DFT results

Mn<sub>5</sub>NbV<sub>4</sub> (space group P4/mmm), (101) face, slab thickness = 11.3 Å by DFT-r2SCAN -> work function 3.94 eV
AuBa<sub>2</sub>Cu (space group Amm2) by DFT-PBEsol -> bulk modulus 27 GPa
ZrTaSi, (001) film, about 7 Å thick (on the ordered crystal's own axes) by DFT-PBEsol -> work function 3.25 eV
AlCo<sub>2</sub>Si<sub>2</sub> (space group P-3m1), As atom occupying an Al lattice site (AsAl), 1 in every 6 substituted by AM05 (remark: doubtful: it includes the strain energy of another functional's geometry) -> substitution energy 1.13 eV
Cu<sub>2</sub>HfS<sub>2</sub>Se (space group C2/m) by MACE-MPA-0 (machine-learned potential) -> shear modulus (Hill average) 19.95 GPa, Young's modulus (Hill average) 51.95 GPa, Poisson's ratio (Hill average) 0.302, longitudinal speed of sound in a polycrystal 3.398 km/s, transverse speed of sound in a polycrystal 1.811 km/s, elastic Debye temperature 220.4 K
AlNZr<sub>3</sub> (space group Cmcm), Hf atom occupying a Zr lattice site (HfZr) (14-fold site), 1 in every 18 substituted by DFT-PBEsol -> density of states within about 0.4 eV of the Fermi level 0.607 states/eV per atom
BaGaPd<sub>2</sub> (space group R-3m), (11-20) face, slab thickness = 8.8 Å by DFT-PBEsol -> work function 3.27 eV
Mo<sub>6</sub>Nb (space group C2/m) by DFT-PBEsol -> volume 15.6 Å³ per atom
AlAu (space group I4/mcm) by DFT-r2SCAN -> density of states within about 0.2 eV of the Fermi level 0.296 states/eV per atom
ordered HfS<sub>1.5</sub>Te<sub>0.5</sub> (space group C2/m), 2D slab, 2 ML by rVV10 -> work function 5.06 eV
ordered WSe<sub>1.5</sub>Te<sub>0.5</sub> (space group P2/m), 2D slab, 1 monolayer by PET-OMAD-S+D3(BJ) (machine-learned potential) -> cleavage energy 0.92 J/m²
CoPt2 (space group I41/amd), (001) surface, 5.7 Å film by DFT-r2SCAN -> surface energy 2.34 J/m²
Cu<sub>2</sub>Pt<sub>2</sub>RuTa (space group Imm2) by DFT (LDA) -> theoretical band gap 0.00 eV
Cs<sub>2</sub>PdSeTe (space group Imm2), neutral Cs self-interstitial (Cs<sub>i</sub>), calculated in a cell of 35 atoms by DFT-r2SCAN -> largest shift of a host atom 1.184 Å
D0c AlPt<sub>3</sub>, Pd atom occupying an Al lattice site (PdAl), 12.5% Pd-doped by DFT-r2SCAN -> density of states within about 0.4 eV of the Fermi level 0.721 states/eV per atom
La3Ga2Ge4, (001) film, about 8 Å thick (on the ordered crystal's own axes), with Zn for the outermost Ga by GAM -> density of states within about 0.2 eV of the Fermi level 0.510 states/eV per atom
Ag<sub>2</sub>Al<sub>7</sub>Ca<sub>3</sub> (space group R-3m), neutral vacancy on the Ca sublattice (VCa) (20-fold site), calculated in a cell of 48 atoms by DFT-PBEsol -> density of states within about 0.4 eV of the Fermi level 0.408 states/eV per atom
InSc<sub>2</sub>Zr (space group I4/mmm), (100) face, slab thickness = 10.9 Å by BEEF-vdW -> work function 3.65 eV
CdMgS<sub>3</sub>Zn (space group P6<sub>3</sub>mc) by DFT (LDA) -> hole mass (harmonic mean over directions) 0.576 m_e
BrCl<sub>5</sub>Rb<sub>2</sub>Ru (space group I4mm), (100) face, slab thickness = 14.1 Å by DFT-r2SCAN -> ionization potential 6.14 eV
CdClI (space group P2<sub>1</sub>/m), 2D slab, 1 monolayer by PBEsol+D3 -> theoretical smallest direct gap 2.880 eV
Ba2Pt3PdGe4 (space group P-4m2), neutral Ba vacancy, 30-atom cell by DFT-HSE06 -> density of states within about 0.4 eV of the Fermi level 0.431 states/eV per atom
FeLa<sub>2</sub>LiO<sub>6</sub> (space group R-3), Pb atom occupying a Fe lattice site (PbFe), 1 in every 4 substituted by DFT-PBEsol (remark: not the ground state) -> theoretical widest gap near the Fermi level 0.764 eV, theoretical gap between filled and empty levels 0.000 eV
AsBBaIr<sub>2</sub> (space group I4mm), (100) face, slab thickness = 11.9 Å by DFT-HSE06 -> work function 3.67 eV